Calculated properties

PoSe$_3$ in Im$\bar{3}$m, (001) surface, 8.8 Å thick film
functional: WC
remark: doubtful: it includes the strain energy of another functional's geometry
surface energy: 0.27 J/m2

RhIr$_3$ in Pm$\bar{3}$m, (111) surface, 4.4 Å thick film
functional: r²SCAN+SOC
remark: doubtful: it includes the strain energy of another functional's geometry
surface energy: 2.41 J/m2